RPBE//r2SCAN+rVV10 gives the reaction H* → H(g) (desorption of a radical) at a surface As adatom on otherwise clean InAs(111)B-2×2 (adjacent to a bare arsenic site, in-plane cell area 1.92 nm²) (remark: not checked against measurements; includes a rearrangement of the surface; the surface rearranged as it relaxed) an energy change on desorption of 1.22 eV.